DFT results

Compound, System, Theory, Remark, Result
amorphous indium gallium zinc oxide with an atomic ratio of In:Ga:Zn = 2:3:1, "In atom (with a share of the trapped electrons; neighbours O at 2.12, 2.18, 2.25 and 2.54 Å; nearest metal Zn at 3.33 Å; 2.82 Å from the defect) at interstitial H (charge -1; as a hydroxyl; nearest metals Ga at 2.3 Å, In at 2.7 Å, In at 2.8 Å, In at 3.1 Å and Ga at 3.2 Å)", LAK on r2SCAN geometries, "such values missed their lab check, which had only other elements; a learned potential made the glass; it may ionize in a larger cell; metals trap two of the electrons, and in HSE06 such forms are almost never as stable as charge +1; the sign means little, as η is near 1", ¹¹⁵In quadrupolar coupling constant C_Q 210 MHz; quadrupole asymmetry parameter η 0.89
amorphous InGaO_x (In/Ga = 1/5), "In atom (bonded to 5 O at 2.08 to 2.16 Å), sample 6, generated by quenching, no defect introduced", HSE06 on r2SCAN geometries, "such values missed their lab check, which had only other elements; a learned potential made the glass", ¹¹⁵In quadrupolar coupling constant C_Q 307 MHz
am-In2O3, "In atom (bonded to 5 O at 2.05 to 2.39 Å), sample 6, generated by quenching, no defect introduced", r2SCAN, "such values missed their lab check, which had only other elements; a learned potential made the glass", ¹¹⁵In quadrupolar coupling constant C_Q -303 MHz; quadrupole asymmetry parameter η 0.86
amorphous indium gallium zinc oxide with an atomic ratio of In:Ga:Zn = 1:1:2, "In atom (with a share of the trapped electrons; neighbours O at 2.14, 2.20 and 2.21 Å; nearest metal Zn at 2.57 Å; 1.72 Å from the defect) at an O vacancy holding one H (charge -1; as H on metal; the missing O was bonded to 1 In, 1 Ga and 2 Zn; nearest metals In at 1.7 Å, Zn at 2.1 Å, Zn at 2.2 Å, Ga at 2.6 Å and Ga at 3.5 Å)", HSE06 on r2SCAN geometries, "such values missed their lab check, which had only other elements; a learned potential made the glass; metals trap two of the electrons, and in HSE06 such forms are almost never as stable as charge +1", ¹¹⁵In quadrupolar coupling constant C_Q -415 MHz; quadrupole asymmetry parameter η 0.58
amorphous In-Zn oxide (In:Zn = 1:1), "In atom (bonded to 6 O; 3.71 Å from the defect) at an O vacancy (charge 0; the missing O was bonded to 2 In and 2 Zn; nearest metals In at 1.7 Å, In at 2.0 Å, Zn at 2.1 Å, Zn at 2.5 Å and In at 3.6 Å)", LAK on r2SCAN geometries, "such values missed their lab check, which had only other elements; a learned potential made the glass", ¹¹⁵In quadrupolar coupling constant C_Q -114 MHz
amorphous indium gallium zinc oxide with an atomic ratio of In:Ga:Zn = 10:1:1, "In atom (bonded to 5 O; 3.63 Å from the defect) at an O vacancy holding one H (charge -1; as H on metal; the missing O was bonded to 4 In; nearest metals In at 2.0 Å, In at 2.0 Å, In at 2.5 Å, In at 2.5 Å and Zn at 3.4 Å)", LAK on r2SCAN geometries, "such values missed their lab check, which had only other elements; a learned potential made the glass; it may ionize in a larger cell; metals trap two of the electrons, and in HSE06 such forms are almost never as stable as charge +1", ¹¹⁵In quadrupolar coupling constant C_Q 101 MHz
amorphous InGaZnO4 (cooled at 3 K/ps), "In atom (bonded to 5 O; to 4 O without the defect; 3.52 Å from the defect) at an O vacancy holding one H (charge -1; as H on metal; the missing O was bonded to 3 Ga; nearest metals Ga at 1.7 Å, Ga at 2.0 Å, Ga at 2.2 Å, Ga at 3.0 Å and Zn at 3.3 Å)", LAK on r2SCAN geometries, "such values missed their lab check, which had only other elements; a learned potential made the glass; metals trap two of the electrons, and in HSE06 such forms are almost never as stable as charge +1", ¹¹⁵In quadrupolar coupling constant C_Q -150 MHz
amorphous InGaO_x (In/Ga = 3/1), "In atom (bonded to 5 O; to 6 O without the defect; 2.57 Å from the defect) at an O vacancy (charge 0; the missing O was bonded to 3 In; nearest metals In at 1.6 Å, In at 2.2 Å, In at 2.6 Å, In at 2.8 Å and Ga at 3.0 Å)", HSE06 on r2SCAN geometries, "such values missed their lab check, which had only other elements; a learned potential made the glass", ¹¹⁵In quadrupolar coupling constant C_Q 257 MHz
amorphous indium gallium zinc oxide with an atomic ratio of In:Ga:Zn = 1:1:4, "In atom (bonded to 5 O; 2.90 Å from the defect) at interstitial H (charge -1; as H on metal; nearest metals Zn at 1.6 Å, Zn at 1.7 Å, In at 2.9 Å, In at 2.9 Å and Zn at 3.0 Å)", HSE06 on r2SCAN geometries, "such values missed their lab check, which had only other elements; a learned potential made the glass; usually not the lowest form at this charge", ¹¹⁵In quadrupolar coupling constant C_Q 210 MHz
amorphous In-Ga-Zn oxide (In:Ga:Zn = 5:1:3), "In atom (bonded to 6 O; 3.44 Å from the defect) at an O vacancy holding one H (charge -1; as H on metal; the missing O was bonded to 3 In and 1 Zn; nearest metals In at 1.6 Å, In at 2.0 Å, Zn at 2.1 Å, In at 2.7 Å and In at 3.4 Å)", LAK on r2SCAN geometries, "such values missed their lab check, which had only other elements; a learned potential made the glass; it may ionize in a larger cell; metals trap two of the electrons, and in HSE06 such forms are almost never as stable as charge +1", ¹¹⁵In quadrupolar coupling constant C_Q -191 MHz
amorphous InGaO_x (In/Ga = 1/2), "In atom (bonded to 5 O at 2.05 to 2.22 Å), sample 4, generated by quenching, no defect introduced", HSE06 on r2SCAN geometries, "such values missed their lab check, which had only other elements; a learned potential made the glass", ¹¹⁵In quadrupolar coupling constant C_Q -206 MHz
amorphous indium gallium zinc oxide with an atomic ratio of In:Ga:Zn = 3:1:2, "In atom (bonded to 5 O; to 6 O without the defect; 2.56 Å from the defect) at an O vacancy (charge +2; the missing O was bonded to 2 In and 1 Zn; nearest metals Zn at 2.2 Å, In at 2.6 Å, In at 2.6 Å, Zn at 2.9 Å and In at 3.1 Å)", HSE06 on r2SCAN geometries, "such values missed their lab check, which had only other elements; a learned potential made the glass", ¹¹⁵In quadrupolar coupling constant C_Q -262 MHz
amorphous InZnO_x (In/Zn = 2/1), "In atom (bonded to 6 O; 3.68 Å from the defect) at an O vacancy (charge 0; the missing O was bonded to 4 In; nearest metals In at 2.0 Å, In at 2.0 Å, In at 2.5 Å, In at 2.6 Å and In at 3.3 Å)", LAK on r2SCAN geometries, "such values missed their lab check, which had only other elements; a learned potential made the glass; it may ionize in a larger cell; includes a lasting rearrangement of the glass", ¹¹⁵In quadrupolar coupling constant C_Q -192 MHz
amorphous indium gallium zinc oxide with an atomic ratio of In:Ga:Zn = 1:2:1, "In atom (bonded to 6 O; 3.28 Å from the defect) at an O vacancy with one H 3.9 Å away (charge -1; as H on metal; the missing O was bonded to 1 In, 2 Ga and 1 Zn; the metals nearest to the vacant site are Ga at 1.8 Å, In at 2.0 Å, In at 2.2 Å, Zn at 2.5 Å and In at 3.2 Å)", HSE06 on r2SCAN geometries, "such values missed their lab check, which had only other elements; a learned potential made the glass; the structure isn't a minimum in HSE06; metals trap two of the electrons, and in HSE06 such forms are almost never as stable as charge +1", ¹¹⁵In quadrupolar coupling constant C_Q -290 MHz
amorphous InZnO_x (In/Zn = 5/1), "In atom (bonded to 5 O; 3.64 Å from the defect) at an O vacancy holding one H (charge +1; as H on metal; the missing O was bonded to 3 In; nearest metals In at 1.9 Å, In at 2.0 Å, In at 2.1 Å, In at 3.6 Å and In at 3.7 Å)", r2SCAN, "such values missed their lab check, which had only other elements; a learned potential made the glass; the sign means little, as η is near 1", ¹¹⁵In quadrupolar coupling constant C_Q 84 MHz; quadrupole asymmetry parameter η 0.90
amorphous indium gallium zinc oxide with an atomic ratio of In:Ga:Zn = 1:4:1, "In atom (bonded to 6 O; 2.99 Å from the defect) at interstitial H (charge -1; as H on metal; nearest metals In at 1.9 Å, In at 2.1 Å, Ga at 2.8 Å, In at 3.0 Å and Ga at 3.0 Å)", HSE06 on r2SCAN geometries, "such values missed their lab check, which had only other elements; a learned potential made the glass; usually not the lowest form at this charge", ¹¹⁵In quadrupolar coupling constant C_Q -189 MHz